Formula, Space group, Case, Theory, Result
trigonal S3SnTeTi, P3m1, ε_biax = +1% in the (0001) plane, PBE+D3(BJ), volume per atom 23 Å3/atom
h-ScN, P63/mmc, -, DFT (PBE), lowest optical phonon frequency at Γ (imaginary shown as negative) 226.8 cm-1
matlockite-type SrFCl, P4/nmm, "+2.4% biaxial strain in the (001) plane, other dimensions held", HSE06@PBE, calculated smallest direct gap 7.369 eV
orthorhombic Ag2CsI3, Cmcm, -, DFT (PBEsol), lowest optical phonon frequency at Γ (imaginary shown as negative) 16.77 cm-1
hexagonal LiNa5Se6, P-62m, -, optB86b-vdW, calculated band gap 0.0 eV
SnGePb6, P-42m, +1.5% biaxial strain in the (001) plane, DFT (PBE), "electronic density of states near the Fermi level (within about 0.2 eV) 0.285 states/eV per atom; elastic strain energy 1.558 meV atom⁻¹; average in-plane normal stress (+ tensile, − compressive) 0.393 GPa"
trigonal AuCu9Sn2, P3m1, -, DFT (PBE), density 9.115 g/cm³; average nearest-neighbor distance 2.609 Å; length of lattice vector a 2.932 Å; unit-cell parameter c 24.62 Å; Sn-site bond length averaged over the 12 nearest neighbours 2.883 Å
orthorhombic HgSSe2Zn2, Imm2, -, MACE-MPA-0 (machine-learned potential), lowest optical phonon frequency at Γ (imaginary shown as negative) 30.52 cm-1